Calculated properties

* NbW2Mo4 in #69, (110) surface, 6.4-Å-thick slab: GGA-PBEsol density of states within about 0.2 eV of the Fermi level 0.982 states/eV per atom
* Ni3Sb in #139: HSE06 density of states within about 0.2 eV of the Fermi level 0.266 states/eV per atom
* BaPdInGa in R3m, (11-20) surface, 6.7 Å film: rMS-RPBEl (remark: doubtful) density of states within about 0.2 eV of the Fermi level 0.710 states/eV per atom
* Ag2Te3 in Immm, (001) surface, 5.0 Å film: r²SCAN density of states within about 0.2 eV of the Fermi level 0.780 states/eV per atom
* Ti2CF2 MXene, 2D form, 2-layer: mBEEF density of states within about 0.2 eV of the Fermi level 0.357 states/eV per atom
* Mg2Au3Ag4 in #12, (001) surface, 8.1-Å-thick slab: LDA density of states within about 0.2 eV of the Fermi level 0.324 states/eV per atom
* SmAu2Si2 in #139: HSE06 density of states within about 0.2 eV of the Fermi level 0.385 states/eV per atom, spin polarisation near the Fermi level 40.48 %, largest spin moment on one atom 5.786 μB
* Mg2PdAl in #194, (0001) surface, 4.3-Å-thick slab: r²SCAN+SOC density of states within about 0.2 eV of the Fermi level 0.262 states/eV per atom
* LaYRuCu, thin film exposing the (110) face, ca. 7 Å thick, outermost copper exchanged for gold: HSE06 density of states within about 0.2 eV of the Fermi level 0.573 states/eV per atom
* UHg2 in P6/mmm: rVV10 density of states within about 0.2 eV of the Fermi level 1.233 states/eV per atom, mean Fermi velocity 2.109 10⁵ m/s, spin polarisation near the Fermi level 60.77 %, largest spin moment on one atom 2.955 μB
* Ni7In3 in #12: GGA-PBEsol density of states within about 0.2 eV of the Fermi level 0.759 states/eV per atom, shear modulus (Hill average) 62.95 GPa, Young's modulus (Hill average) 167.9 GPa, Poisson's ratio (Hill average) 0.334, longitudinal speed of sound in a polycrystal 5.107 km/s, transverse speed of sound in a polycrystal 2.551 km/s
* NbIr2 in #141, (101) surface, 7.7-Å-thick slab: LDA density of states within about 0.2 eV of the Fermi level 0.803 states/eV per atom